Simulation summary

compound & case & theory & remark & equilibrium charge state for any Fermi level position in the Si gap [e] \\
\hline
an O vacancy near the interface of Si2N2O on Si(001) & 1.9 Å into the amorphous Si2N2O from interface 1, at a site bonded to 2 Si & HSE & one site in one model; shallow levels aren't counted & 0.00 \\
a regular Si atom (as a self-trapping site) near the interface of HfO2/SiO2 on Si(001) & 2.4 Å into the amorphous SiO2 from interface 1, the upper (001) face of Si against SiO2, at a site bonded to 4 O & HSE & one site in one model; shallow levels aren't counted & 0.00 \\